DFT results

interstitial O near the interface of amorphous SiO2 on amorphous InGaZnO4 (model 2) (4.0 Å into the amorphous InGaZnO4 from interface 2, bonded to 2 In + 1 Zn at charge +1, bonded to 2 In + 1 Zn at charge -2) was studied in TASK (remark: one site in one model; shallow levels aren't counted; the defect moves or rebonds away from this site), where its stable defect charge at EF − EV = 0, with EV that of a-InGaZnO4 equals 1 e and its q at EF = E_CBM of amorphous InGaZnO4 equals -2 e.